DFT results

r²SCAN run on Hf5NbAu2 in P-4m2 finished: crystal density = 14.55 g/cm³, mean NN distance = 2.766 angstrom, length of lattice vector a = 5.421 angstrom, unit cell dimension c = 5.355 angstrom, mean bond length at the Nb site for 14-fold coordination = 3.135 angstrom, mean bond length at the Hf site for 14-fold coordination = 3.138 angstrom
r²SCAN run on orthorhombic SrIn4AgPd2 in Immm finished: crystal density = 8.020 g/cm³, mean NN distance = 2.823 angstrom, length of lattice vector a = 4.019 angstrom, b = 8.075 angstrom, unit cell dimension c = 11.07 angstrom, mean bond length between the Ag site and its 2 nearest neighbours = 2.785 angstrom
r²SCAN run on tetragonal InVO4 in I4_1/a finished: crystal density = 5.810 g/cm³, mean NN distance = 1.811 angstrom, length of lattice vector a = 4.898 angstrom, unit cell dimension c = 10.95 angstrom, mean bond length between the In site and its 8 nearest neighbours = 2.283 angstrom [experiment: InVO4 (phase not stated): density 4.61 g/cm³ (crystalline phase)]
r²SCAN run on hexagonal NbPtSi in P6_3mc finished: crystal density = 11.26 g/cm³, mean NN distance = 2.579 angstrom, length of lattice vector a = 4.249 angstrom, unit cell dimension c = 5.962 angstrom, mean bond length between the Nb site and its 14 nearest neighbours = 2.891 angstrom
r²SCAN run on trigonal TaWSi2C4 in P3m1 finished: crystal density = 8.214 g/cm³, mean NN distance = 1.943 angstrom, length of lattice vector a = 3.150 angstrom, unit cell dimension c = 11.03 angstrom, mean bond length between the Ta site and its 4 nearest neighbours = 2.055 angstrom
r²SCAN run on Sr4BaO5 in I4/mmm finished: crystal density = 5.215 g/cm³, mean NN distance = 2.551 angstrom, length of lattice vector a = 3.713 angstrom, unit cell dimension c = 26.23 angstrom, mean bond length between the O site and its 6 nearest neighbours = 2.625 angstrom
r²SCAN run on C2GeSi7 in Imm2 finished: crystal density = 3.025 g/cm³, mean NN distance = 2.137 angstrom, length of lattice vector a = 3.531 angstrom, b = 3.567 angstrom, unit cell dimension c = 25.57 angstrom, mean bond length between the C site and its 4 nearest neighbours = 2.049 angstrom
r²SCAN run on cubic TiMnRhSn in F-43m finished: crystal density = 9.160 g/cm³, mean NN distance = 2.673 angstrom, length of lattice vector a = 6.173 angstrom, mean bond length between the Rh site and its 8 nearest neighbours = 2.673 angstrom
r²SCAN run on rhombohedral LiInSn2O6 in R3 finished: crystal density = 6.471 g/cm³, mean NN distance = 2.051 angstrom, length of lattice vector a = 5.347 angstrom, unit cell dimension c = 14.15 angstrom, mean bond length between the In site and its 6 nearest neighbours = 2.184 angstrom
r²SCAN run on orthorhombic Nb6CuAg3 in Amm2 finished: crystal density = 9.120 g/cm³, mean NN distance = 2.785 angstrom, length of lattice vector a = 4.748 angstrom, b = 4.748 angstrom, unit cell dimension c = 15.26 angstrom, mean bond length at the Cu site for 14-fold coordination = 2.993 angstrom
r²SCAN run on tetragonal ZrVGa in I4/mmm finished: crystal density = 6.832 g/cm³, mean NN distance = 2.672 angstrom, length of lattice vector a = 3.727 angstrom, unit cell dimension c = 14.83 angstrom, mean bond length between the Ga site and its 9 nearest neighbours = 2.716 angstrom
r²SCAN run on LiInSe2 in I41/amd finished: crystal density = 5.294 g/cm³, mean NN distance = 2.697 angstrom, length of lattice vector a = 5.608 angstrom, unit cell dimension c = 11.16 angstrom, mean bond length between the Se site and its 5 nearest neighbours = 2.778 angstrom [experiment: LiInSe2 (orthorhombic, Pna21): density 4.47 g/cm³]
PBEsol run on tetragonal Ti3NbZn2 in P4/mmm finished: crystal density = 6.499 g/cm³, mean NN distance = 2.727 angstrom, length of lattice vector a = 3.209 angstrom, unit cell dimension c = 9.110 angstrom, mean bond length between the Zn site and its 14 nearest neighbours = 2.907 angstrom
r²SCAN run on TaNb5Mo4Rh2 in I4/mmm finished: crystal density = 10.38 g/cm³, mean NN distance = 2.754 angstrom, length of lattice vector a = 4.554 angstrom, unit cell dimension c = 19.06 angstrom, mean bond length at the Ta site for 14-fold coordination = 2.969 angstrom, mean bond length at the Nb site for 14-fold coordination = 2.959 angstrom
HSE06 run on monoclinic ordered Mg0.75Zn0.25Te in Cm finished: crystal density = 4.134 g/cm³, mean NN distance = 2.732 angstrom, length of lattice vector a = 16.71 angstrom, b = 4.507 angstrom, unit cell dimension c = 7.830 angstrom, ∠(a, c) of the conventional cell = 117.9 deg
HSE06 run on tetragonal Cs2HgGeSe4 in I-42m finished: crystal density = 5.263 g/cm³, mean NN distance = 2.723 angstrom, length of lattice vector a = 8.701 angstrom, unit cell dimension c = 7.126 angstrom, mean bond length between the Cs site and its 14 nearest neighbours = 3.909 angstrom
r²SCAN run on orthorhombic ordered RbIn0.5Ga0.5H2 in Amm2 finished: crystal density = 3.406 g/cm³, mean NN distance = 2.025 angstrom, length of lattice vector a = 4.844 angstrom, b = 5.751 angstrom, unit cell dimension c = 12.58 angstrom, mean bond length between the Rb site and its 6 nearest neighbours = 2.915 angstrom
HSE06 run on MgCdZn5S7 in R3m finished: crystal density = 3.872 g/cm³, mean NN distance = 2.371 angstrom, length of lattice vector a = 3.898 angstrom, unit cell dimension c = 67.29 angstrom, mean bond length between the S site and its 4 nearest neighbours = 2.394 angstrom
r²SCAN run on tetragonal IrCuMg4 in P4/mmm finished: crystal density = 4.869 g/cm³, mean NN distance = 2.668 angstrom, length of lattice vector a = 4.395 angstrom, unit cell dimension c = 6.232 angstrom, mean bond length between the Mg site and its 4 nearest neighbours = 2.694 angstrom
r²SCAN run on cubic TiV4W in F-43m, -2% isotropic strain within the (001) plane finished: crystal density = 8.576 g/cm³, mean NN distance = 2.565 angstrom, shortest Ti nearest-neighbour distance = 2.859 angstrom, longest Ti–neighbour distance in the first coordination sphere = 3.015 angstrom, perpendicular strain ε_⊥ along the (001) normal = 2.431 %
r²SCAN run on monoclinic K2Te5 in C2/m finished: crystal density = 4.473 g/cm³, mean NN distance = 3.068 angstrom, length of lattice vector a = 11.23 angstrom, b = 9.070 angstrom, unit cell dimension c = 5.817 angstrom, ∠(a, c) of the conventional cell = 116.2 deg
r²SCAN run on cubic Cu7In in Fm-3m finished: crystal density = 9.154 g/cm³, mean NN distance = 2.618 angstrom, length of lattice vector a = 7.405 angstrom, mean bond length between the Cu site and its 12 nearest neighbours = 2.618 angstrom
rVV10 run on YHBr2 in P63/mmc finished: crystal density = 4.634 g/cm³, mean NN distance = 2.586 angstrom, length of lattice vector a = 3.849 angstrom, unit cell dimension c = 13.95 angstrom, mean bond length between the Y site and its 3 nearest neighbours = 2.222 angstrom
r2SCAN+rVV10 run on monoclinic SnSSe in P2_1/m finished: crystal density = 5.128 g/cm³, mean NN distance = 2.618 angstrom, length of lattice vector a = 6.135 angstrom, b = 3.745 angstrom, unit cell dimension c = 6.474 angstrom, ∠(a, c) of the conventional cell = 90.64 deg
r2SCAN+D3(BJ) run on monoclinic ordered Sb2Te2Se0.5S0.5 in P2/m finished: crystal density = 6.060 g/cm³, mean NN distance = 2.952 angstrom, length of lattice vector a = 7.230 angstrom, b = 4.171 angstrom, unit cell dimension c = 10.36 angstrom, ∠(a, c) of the conventional cell = 103.5 deg
HSE06 run on zinc blende BP, -2.4% uniaxial strain parallel to [001] finished: crystal density = 3.043 g/cm³, mean NN distance = 1.949 angstrom, shortest P nearest-neighbour distance = 1.949 angstrom, longest P–neighbour distance in the first coordination sphere = 1.949 angstrom, ⟨ε_⊥⟩ = 0.460 % [experiment: unstrained BP (sphalerite, F-43m): density 2.97 g/cm³ (theoretical (X-ray) density)]
r²SCAN run on orthorhombic Pt2Cu3Ag3 in Fmmm finished: crystal density = 12.84 g/cm³, mean NN distance = 2.696 angstrom, length of lattice vector a = 7.362 angstrom, b = 7.878 angstrom, unit cell dimension c = 8.065 angstrom, mean bond length at the Cu site for 12-fold coordination = 2.748 angstrom
r²SCAN run on CaAl2O4 in Fd-3m finished: crystal density = 3.486 g/cm³, mean NN distance = 1.979 angstrom, length of lattice vector a = 8.445 angstrom, mean bond length between the Al site and its 6 nearest neighbours = 1.954 angstrom [experiment: CaAl2O4 (P21/c): density 2.98 g/cm³]
r²SCAN run on orthorhombic V2Cu3Pd3 in C222 (remark: not the ground state) finished: crystal density = 9.443 g/cm³, mean NN distance = 2.642 angstrom, length of lattice vector a = 5.355 angstrom, b = 7.499 angstrom, unit cell dimension c = 5.359 angstrom, mean bond length at the Pd site for 12-fold coordination = 2.671 angstrom
r²SCAN run on orthorhombic ordered Al0.4Ga0.6N in Imm2 finished: crystal density = 5.024 g/cm³, mean NN distance = 1.905 angstrom, length of lattice vector a = 3.148 angstrom, b = 15.74 angstrom, unit cell dimension c = 4.444 angstrom, mean bond length between the Ga site and its 4 nearest neighbours = 1.952 angstrom
r²SCAN run on tetragonal BaMgSe2 in P4/mmm finished: crystal density = 4.410 g/cm³, mean NN distance = 3.103 angstrom, mean bond length at the Mg site for 6-fold coordination = 3.110 angstrom, mean bond length at the Ba site for 6-fold coordination = 3.110 angstrom
r²SCAN run on MgWN2 in P63mc finished: crystal density = 9.059 g/cm³, mean NN distance = 2.026 angstrom, length of lattice vector a = 2.936 angstrom, unit cell dimension c = 11.60 angstrom, average first-shell bond length around the Mg site = 1.949 angstrom